Simulation summary

Compound	Space group	Method	Result
YPd3Zn2	P63/mmc	r2SCAN meta-GGA	ρλ figure of merit along the worst transport axis 16.8 ×10⁻¹⁶ Ω m²
Li3Sc3TiTe8	R-3m	r²SCAN+rVV10	calculated electronic band gap 0.2 eV
ThZn4	I4/mmm	r2SCAN meta-GGA	bare Drude plasma energy 5.18 eV; lowest volume plasmon energy E_p 13.68 eV; plasmonic quality factor −ε_1/ε_2 at 633 nm 0.13; total solar absorptance of an opaque surface 38 %; T_vis of a 10 nm film 20 %; spectral extent of optical hyperbolicity 0.00 eV
Cs2KTiF6	Immm	r²SCAN+U	Cs 5p PDOS per atom integrated over occupied states 5.9; barycentre of the filled part of the Cs 5p band referenced to the valence band edge E_v -9.07 eV; K 3p PDOS per atom integrated over occupied states 6.0; barycentre of the filled part of the K 3p band referenced to the valence band edge E_v -13.86 eV; Ti 3d PDOS per atom integrated over occupied states 2.0; barycentre of the filled part of the Ti 3d band referenced to the valence band edge E_v -3.68 eV
Tl3TiBr6	P21/c	r²SCAN+U+rVV10	depth of the other spin channel's band edge below the valence band maximum 0.59 eV; E_CBM(opposite spin) − E_CBM 0.62 eV
V4SnC2As	P-6m2	r2SCAN meta-GGA	N_3d(E_F) of V in states/(eV·V atom) 0.89; N_5s(E_F) of Sn in states/(eV·Sn atom) 0.046; N_5p(E_F) of Sn in states/(eV·Sn atom) 0.17; N_2p(E_F) of C in states/(eV·C atom) 0.070; N_4s(E_F) of As in states/(eV·As atom) 0.014; N_4p(E_F) of As in states/(eV·As atom) 0.10
Pd3Cu7	C2/m	r2SCAN meta-GGA	C44 84.9 GPa; C55 36.8 GPa; C66 73.9 GPa; C15 19.1 GPa; C25 9.4 GPa; C35 -27.2 GPa
Zr6NbZn5	Immm	r2SCAN meta-GGA	N_4d(E_F) of Zr in states/(eV·Zr atom) 1.09; N_4d(E_F) of Nb in states/(eV·Nb atom) 1.24; N_3d(E_F) of Zn in states/(eV·Zn atom) 0.018
Hf2CrPd	P4/mmm	r2SCAN meta-GGA	plasma frequency 4.67 eV; rms band velocity at the Fermi level 4.69 ×10⁵ m/s; ρ_0 × λ 11.2 ×10⁻¹⁶ Ω m²; ħω_p,min 4.59 eV; Drude plasma energy (maximum over directions) 4.82 eV; resistivity–mean free path product along the best axis 10.9 ×10⁻¹⁶ Ω m²
CoAuSb6	C2/m	r²SCAN+rVV10	cobalt electric field gradient (V_zz) -1.46 ×10²¹ V/m²; Co-site field-gradient asymmetry parameter 0.72; absolute value of the nuclear quadrupole coupling constant of cobalt 14.8 MHz; position of the highest-frequency peak in the cobalt NQR spectrum 3.00 MHz
Mo2Zn9Ga3	P-3m1	r2SCAN meta-GGA	C11 198 GPa; C12 79.7 GPa; C13 61.7 GPa; C33 227 GPa; C44 50.9 GPa; C14 2.3 GPa
ScW2Fe9	R-3m	r2SCAN meta-GGA	average Bader charge of Sc 1.61 e; average Bader charge of W 0.22 e; average Bader charge of Fe -0.23 e